Ge2SnS3Se3 (P3m1, No. 156) / rev-vdW-DF2 / E_f: -0.28 eV per atom
Ca2Se3 (P-1, No. 2) / rMS-RPBEl / E_f: -1.47 eV per atom
LaRu2GeSi (I4mm, No. 107) / SevenNet-0 (machine-learned potential) / E_f: -0.81 eV per atom
Mn2NbB4 (Immm, No. 71) / DFT-r2SCAN (remark: doubtful: it includes the strain energy of another functional's geometry) / E_f: -0.60 eV per atom
ordered NbS1.5Te0.25Se0.25 (Pm, No. 6) / rev-vdW-DF2 / E_f: -1.07 eV per atom
BaPd (Pnma, No. 62) / DFT-r2SCAN (remark: doubtful: it includes the strain energy of another functional's geometry) / E_f: -0.57 eV per atom
MgHgS2 (P3m1) / RPA@r²SCAN / E_f: -1.00 eV per atom
NbW2S5Te (Cm, No. 8) / vdW-DF (remark: doubtful: it includes the strain energy of another functional's geometry) / E_f: -0.91 eV per atom